Computed values

We ran TM on tin-site lead (site 5 of 7) in Ni6Sn7Bi (Pm) (1 in 14) (remark: doubtful: it includes the strain energy of another functional's geometry) and found that its substitutional energy is 0.86 eV.

We ran r²SCAN on the (001) surface of PtPd8 (I4/mmm) (5.8 Å film) and found that its work function φ is 5.19 eV.

When magnesium-site sodium in LiNbO3-type MgTiO3 (R3c) (1 in 8) is calculated with SCAN, the total magnetization of the cell is 1 Bohr magnetons and the largest on-site spin moment is 0.121 Bohr magnetons.

When Ir2Rh3Pt2 (C2/m) is calculated with DFT-LDA, the volume per atom is 13.8 Å3/atom.